Calculated properties

| Compound | System | Functional | Remark | ⁶⁷Zn quadrupolar coupling constant C_Q [MHz] |
|---|---|---|---|---|
| amorphous InGaZnO4 (cooled at 270 K/ps) | Zn atom (bonded to 5 O; to 4 O without the defect; 2.57 Å from the defect) at interstitial H (charge +1; as a hydroxyl; nearest metals Ga at 2.3 Å, Zn at 2.5 Å, Zn at 2.6 Å, Ga at 2.6 Å and Zn at 2.8 Å) | HSE06 on r2SCAN geometries | such values missed their lab check; a learned potential made the glass; includes a lasting rearrangement of the glass | -31.9 |